Simulation summary

[r2SCAN] monoclinic Ti3Zn2Ga4 (C2/m): reflectivity at 450 nm = 43 %, reflectivity at 550 nm = 43 %, reflectivity at 633 nm = 45 %, reflectivity at 650 nm = 46 %
[r2SCAN] rhombohedral SrScZn17 (R3m): reflectivity at 450 nm = 69 %, reflectivity at 550 nm = 63 %, reflectivity at 633 nm = 59 %, reflectivity at 650 nm = 59 %
[r2SCAN] tetragonal LaScAg (P4/nmm): reflectivity at 450 nm = 48 %, reflectivity at 550 nm = 61 %, reflectivity at 633 nm = 61 %, reflectivity at 650 nm = 61 %
[r2SCAN] orthorhombic VCoNiIr (Pmmm): reflectivity at 450 nm = 69 %, reflectivity at 550 nm = 69 %, reflectivity at 633 nm = 68 %, reflectivity at 650 nm = 68 %
[r2SCAN] monoclinic La5RuPt2 (C2/m): reflectivity at 450 nm = 46 %, reflectivity at 550 nm = 50 %, reflectivity at 633 nm = 55 %, reflectivity at 650 nm = 56 %
[r2SCAN] Ba5Sr2In5 (R-3m): reflectivity at 450 nm = 42 %, reflectivity at 550 nm = 53 %, reflectivity at 633 nm = 58 %, reflectivity at 650 nm = 58 %
[r2SCAN] Hf2MnCu (Fm-3m): reflectivity at 450 nm = 44 %, reflectivity at 550 nm = 53 %, reflectivity at 633 nm = 57 %, reflectivity at 650 nm = 57 %
[r2SCAN+rVV10] monoclinic Pt3RhTe8 (C2/m): reflectivity at 450 nm = 62 %, reflectivity at 550 nm = 61 %, reflectivity at 633 nm = 59 %, reflectivity at 650 nm = 59 %
[r2SCAN] tetragonal FeCo2NiN (P4/mmm): reflectivity at 450 nm = 51 %, reflectivity at 550 nm = 49 %, reflectivity at 633 nm = 52 %, reflectivity at 650 nm = 52 %
[r2SCAN+rVV10] tetragonal CaLa2O2 (I4/mmm): reflectivity at 450 nm = 13 %, reflectivity at 550 nm = 23 %, reflectivity at 633 nm = 36 %, reflectivity at 650 nm = 39 %
[r2SCAN+rVV10] monoclinic La6AuAs5 (C2/m): reflectivity at 450 nm = 32 %, reflectivity at 550 nm = 38 %, reflectivity at 633 nm = 41 %, reflectivity at 650 nm = 40 %
[r2SCAN] rhombohedral Mg3Rh2Sn2 (R-3m): reflectivity at 450 nm = 51 %, reflectivity at 550 nm = 50 %, reflectivity at 633 nm = 52 %, reflectivity at 650 nm = 53 %
[r2SCAN] orthorhombic YZr2NiCu2Al3 (Amm2): reflectivity at 450 nm = 53 %, reflectivity at 550 nm = 52 %, reflectivity at 633 nm = 53 %, reflectivity at 650 nm = 53 %
[r2SCAN] monoclinic Sr2AuGa2 (C2/m): reflectivity at 450 nm = 52 %, reflectivity at 550 nm = 63 %, reflectivity at 633 nm = 59 %, reflectivity at 650 nm = 58 %
[r2SCAN] tetragonal YPtCuAl2 (I4mm): reflectivity at 450 nm = 49 %, reflectivity at 550 nm = 60 %, reflectivity at 633 nm = 66 %, reflectivity at 650 nm = 69 %
[r2SCAN] orthorhombic Mg5Au2Ge (Pbam): reflectivity at 450 nm = 66 %, reflectivity at 550 nm = 67 %, reflectivity at 633 nm = 68 %, reflectivity at 650 nm = 69 %